Crystal; Case; Functional; Remark; Result
bare amorphous InGaZnO4; "surface Zn atom (bonded to 3 O; 3.0 Å below the surface's top heavy atom)"; HSE06 ΔSCF on r2SCAN+rVV10 geometries; "its lab check passed, but had no case like this; one small patch, and a learned potential made the glass; its calibration, in a metal, may not carry over"; Zn 2p3/2 binding energy (referenced to the vacuum level, calibrated to one measured line) 1027.62 eV
hydroxylated wz-ZnO(0001) (5.6 μ-OH nm⁻²); "surface Zn atom (bonded to 4 O, and to Cl of the adsorbate; 1.0 Å below the adsorbate-free surface's top heavy atom) beside the adsorbed product of the step O-H* + MoO2Cl2 → O-MoO2Cl* + HCl, adsorbed at a surface density of 0.92 × 10¹⁴ per cm²"; PBEsol ΔSCF on r2SCAN+rVV10 geometries; "its lab check passed, but had no case like this; the slab has an unscreened polarization field; the slab's own field lowers the top's lines by roughly 0.2 eV against the substrate's; its calibration, in a metal, may not carry over; the product may have lower forms"; Zn 2p3/2 binding energy (referenced to the vacuum level of the adsorbate-free surface, calibrated to one measured line) 1024.37 eV